DFT results

Calculations on the (11-20) surface of B4PAsSb2 (R3m) (5.2 Å film) with vdW-DF2 yield a calculated band gap of 0.00 eV. With DFT-r2SCAN, we obtain for a neutral aluminum vacancy (site 1 of 4) in NbMoAg₂Al₄ (No. 25) (32-atom supercell, elemental reference states) a formation energy of 2.76 eV. Calculations on the (101) surface of CaLaCo4Ge4 (P4/mmm) (14.8 Å film) with DFT-r2SCAN yield a surface energy of 1.52 J/m2. Calculations on HfTa₂NbN₄(112̄0) surface (No. 156) (7.5 Å thick film) with PET-OMat-S (machine-learned potential) yield a surface energy of 2.12 J/m2. Calculations on a (101̄0) thin film of MgPd₃Cu₂ (~7 Å thick ({211} of the parent cubic lattice), outermost Cu replaced by Au) with DFT (LDA) yield a density of states within about 0.2 eV of the Fermi level of 0.334 states/eV per atom. Calculations on BaSnS3 (C2/m) with HSE12+SOC yield a median energy of the optical transitions of 7.327 eV. With DFT-PBEsol, we obtain for SrCu₄Sn₂(101) surface (No. 140) (11.2 Å thick film) a calculated band gap of 0.00 eV. With PET-OMat-S+D3(BJ) (machine-learned potential), we obtain for Mg₂PbMnO₆ (No. 146) a volume of 11.0 Å³/atom. Calculations on a two-dimensional crystal of HfTaTi₂Se₈ (No. 12) (1 monolayer) with r2SCAN+D3(BJ) yield a density of states within about 0.2 eV of the Fermi level of 0.380 states/eV per atom. With DFT-r2SCAN, we obtain for MgTiCu4 (P4/mmm) a density of states within about 0.4 eV of the Fermi level of 0.462 states/eV per atom, a spin polarisation near the Fermi level of 16.03 % and a largest spin moment on one atom of 0.458 μB. With MS-B86bl, we obtain for platinum-site copper in Ir₃Pt (No. 139) (sublattice concentration 1/8) (remark: doubtful: it includes the strain energy of another functional's geometry) a substitution energy of 0.22 eV. With AM05, we obtain for Co₅Pd(110) surface (No. 123) (3.6 Å thick film) (remark: doubtful) a spin polarisation near the Fermi level of -76.33 %.